Computed values

clean (0001) facet of Ru, reaction C2H3O2* → C2H3O* + O* at a full inhibitor layer of acetic acid (bound by AcOH → C2H3O2* + ½ H2; 7.6 per nm²), 1.57 nm² cell | r²SCAN+rVV10 (remark: other bonds change too) | Bader charge on the reacting Ru atom in the transition state 0.32 e | Bader charge on the reacting C atom in the transition state 0.92 e | Bader charge on the reacting O atom in the transition state -0.90 e